Task: estimate the r²SCAN result for Ir4GaGe4 (P-4c2, No. 116).
Answer: ΔH_f -0.34 eV/atom

Q: What does r²SCAN give for Ca4Y2Ni16Si7 (I4/mmm, No. 139)?
A: The mass density is 6.12 g/cm^3 and the energy of cohesion is 4.78 eV/atom.

Task: estimate the r²SCAN result for NbRe2C2 (R-3m, No. 166).
Answer: mean atomic volume 11.5 A^3/atom

Task: estimate the RPBE result for the (10-1) surface of LaSb3Se6 (P21/m).
Answer: DFT-RPBE adsorption energy E_ads of H 1.14 eV